First-principles data

Compound, Space group, System, Theory, Remark, Result
Pt2CuIn, I4/mmm, -, OFR2, -, density of states within about 0.4 eV of the Fermi level 0.296 states/eV per atom
Ca3VN3, Cmcm, "(001) surface, 7.5 Å film", HISS, -, calculated smallest direct gap 1.085 eV
Sb4Te3, R-3m, "Ag substituting for Sb (3-fold site), 1 in 16", r2SCAN, doubtful: it includes the strain energy of another functional's geometry, substitution energy 1.08 eV
HfTaMn2 (110), P4/mmm, thickness t = 8.7 Å, BEEF-vdW, -, net magnetic moment 0.46 μB/atom